{"formula": "gaseous SnF3(OH)⁺", "case": "doublet, cation of: trifluoro(hydroxo)tin", "xc": "ωB97X-D3(BJ)", "centre-to-ligand Sn–F distance [Å]": 1.850, "Sn–O distance [Å]": 2.201, "smallest F–Sn–F valence angle [deg]": 118, "∠(F–Sn–F)_max [deg]": 120, "smallest F–Sn–O bond angle [deg]": 95, "largest ∠F–Sn–O [deg]": 99}
{"formula": "gaseous SnF2Br", "case": "name: bromodifluorotin", "xc": "ωB97X-D3(BJ)", "centre-to-ligand Sn–F distance [Å]": 1.914, "Sn–Br distance [Å]": 2.455, "Br-Sn-F bond angle [deg]": 108, "F–Sn–F valence angle [deg]": 103}
{"formula": "gaseous SnF(OH)3⁺", "case": "doublet, cation of: fluorotrihydroxotin", "xc": "ωB97X-D3(BJ)", "Sn–F distance [Å]": 1.861, "shortest central atom–ligand distance d(Sn–O) [Å]": 1.885, "longest Sn–O distance from the central atom to a ligand [Å]": 1.997, "smallest F–Sn–O bond angle [deg]": 109, "largest ∠F–Sn–O [deg]": 123, "smallest O–Sn–O valence angle [deg]": 69}
{"formula": "gaseous SnF2(OH)2", "case": "name: difluorodihydroxotin", "xc": "ωB97X-D3(BJ)", "centre-to-ligand Sn–F distance [Å]": 1.900, "centre-to-ligand Sn–O distance [Å]": 1.920, "F–Sn–F valence angle [deg]": 105, "smallest F–Sn–O bond angle [deg]": 108, "largest ∠F–Sn–O [deg]": 112, "O–Sn–O valence angle [deg]": 112}
{"formula": "gaseous SnF(NH2)2", "case": "name: diamidofluorotin", "xc": "ωB97X-D3(BJ)", "Sn–F distance [Å]": 1.939, "centre-to-ligand Sn–N distance [Å]": 2.034, "smallest F–Sn–N bond angle [deg]": 101, "largest ∠F–Sn–N [deg]": 102, "N–Sn–N valence angle [deg]": 107}
{"formula": "gaseous SnF4(CO)", "xc": "PBE0-D3(BJ)", "distance from the central Sn to the ligand F atom [Å]": 1.889, "distance from the central Sn to the ligand C atom [Å]": 2.624, "IAO charge on the central Sn [e]": 2.15, "Q_Bader of the central Sn [e]": 2.72}
{"formula": "gaseous SnFCl2", "case": "name: dichlorofluorotin", "xc": "ωB97X-D3(BJ)", "Sn–F distance [Å]": 1.916, "centre-to-ligand Sn–Cl distance [Å]": 2.311, "Cl–Sn–Cl valence angle [deg]": 109, "smallest Cl–Sn–F bond angle [deg]": 105, "largest ∠Cl–Sn–F [deg]": 106}
{"formula": "gaseous SnF3(OH)", "case": "name: trifluoro(hydroxo)tin", "xc": "ωB97X-D3(BJ)", "centre-to-ligand Sn–F distance [Å]": 1.885, "Sn–O distance [Å]": 1.917, "smallest F–Sn–F valence angle [deg]": 106, "∠(F–Sn–F)_max [deg]": 109, "smallest F–Sn–O bond angle [deg]": 110, "largest ∠F–Sn–O [deg]": 112}
{"formula": "gaseous SnFBr3", "case": "name: tribromofluorotin", "xc": "ωB97X-D3(BJ)", "Sn–F distance [Å]": 1.899, "centre-to-ligand Sn–Br distance [Å]": 2.412, "Br–Sn–Br valence angle [deg]": 112, "Br-Sn-F bond angle [deg]": 107}
{"formula": "gaseous SnF3Cl⁺", "case": "doublet, cation of: chlorotrifluorotin", "xc": "ωB97X-D3(BJ)", "centre-to-ligand Sn–F distance [Å]": 1.850, "Sn–Cl distance [Å]": 2.548, "smallest Cl–Sn–F bond angle [deg]": 94, "largest ∠Cl–Sn–F [deg]": 101, "smallest F–Sn–F valence angle [deg]": 117, "∠(F–Sn–F)_max [deg]": 119}
{"formula": "gaseous SnF3(NH2)⁺", "case": "doublet, cation of: amidotrifluorotin", "xc": "ωB97X-D3(BJ)", "centre-to-ligand Sn–F distance [Å]": 1.858, "Sn–N distance [Å]": 2.165, "smallest F–Sn–F valence angle [deg]": 116, "∠(F–Sn–F)_max [deg]": 118, "smallest F–Sn–N bond angle [deg]": 100, "largest ∠F–Sn–N [deg]": 101}
{"formula": "gaseous SnF3Br", "case": "name: bromotrifluorotin", "xc": "ωB97X-D3(BJ)", "centre-to-ligand Sn–F distance [Å]": 1.886, "Sn–Br distance [Å]": 2.389, "Br-Sn-F bond angle [deg]": 112, "F–Sn–F valence angle [deg]": 107}